Computed values

Crystal, Symmetry, Method, Formation enthalpy [eV per atom]
Fe5AlMo2O12, R3, r²SCAN+U, -1.91
AlTi2N3, P3m1, r2SCAN, -1.81
Mg6Sc7Ti5S24, P-3m1, r2SCAN, -1.86
Y3(C6N9)(CN2)3, C2/m, r²SCAN+rVV10, -0.45
Ta2MoN, P21/m, r2SCAN, -0.71
YBiCoS5, P-1, r²SCAN+rVV10, -1.02
ZnGa2As2, R3m, r²SCAN+rVV10, -0.26
Mn3CoSb5, P63/mmc, r²SCAN+rVV10, -0.15
ZnTi2GeS6, Pm, r²SCAN+rVV10, -1.12
Zn3NiS5, P21, r²SCAN+rVV10, -0.69
TiMn2C, I4/mmm, r2SCAN, -0.39
ordered In0.5Al1.5O3, P42/mcm, r2SCAN, -2.77
LiZn2CoMn2O8, P212121, r²SCAN+U, -1.81
Mn3CoP3, Cmc21, r²SCAN+rVV10, -0.59
KLiS, P4/nmm, r²SCAN+rVV10, -1.44
Ca3RuCu2, I41/amd, r2SCAN, -0.04